InGa₂P₂As in Cm / SevenNet-l3i5 (machine-learned potential) / Voigt–Reuss–Hill shear modulus: 35.39 GPa / VRH Young's modulus: 88.96 GPa / Poisson's ratio from the Hill-averaged bulk and shear moduli: 0.257 / empirical-model Hv: 5.344 GPa / v_L (polycrystal): 4.851 km s⁻¹ / aggregate shear-wave velocity V_S: 2.775 km s⁻¹
ThCr2Si2-type BaPd₂As₂, (100) surface, t_film = 6.7 Å / GGA-PBEsol / ⟨d_NN⟩: 2.647 Å / geometric slab thickness excluding atomic radii: 4.601 Å / smallest interatomic separation: 2.450 Å
ScAl₃C₃ in P6₃/mmc, neutral vacant C site (3-fold site), supercell size: 56 atoms, reference: pure elements / GGA-PBE (remark: doubtful) / defect formation enthalpy ΔH_f: 1.6 eV
IrMoO5 in Amm2, neutral Ir vacancy, under +1.2% of biaxial strain in the (001) plane (on the ordered crystal's own axes), 28-atom cell / GGA-PBEsol / mean radial displacement of the defect's first coordination shell (positive outward): 0.114 Å / largest host-atom relaxation distance: 0.205 Å